Computed values

According to r2SCAN, against HSE06's band edges, the point defect Na_i in La3SnO6 [R-3, rhombohedral] has a defect's donor level, below the conduction-band bottom of 1.50 eV, a defect's acceptor level, above the valence-band top of 2.01 eV and a defect's deepest level, from the nearer band edge of 1.50 eV. At the r²SCAN level, Eu5Pt2 [C2/c] shows a formation energy of -0.7 eV per atom. At the G₀W₀@r2SCAN, with the vacuum from r2SCAN level, a (100)-oriented SrLaInO4 surface [Pca2_1, orthorhombic] (remark: about 1.4 eV more on a face of like energy) shows an electron affinity by G0W0 at the most stable face of 0.60 eV and an ionisation energy by G0W0 at the most stable face of 5.41 eV. According to r²SCAN, Zn3BeSe4 [P-43m, cubic] has a shear modulus of 35 GPa and a Young's modulus of 89 GPa.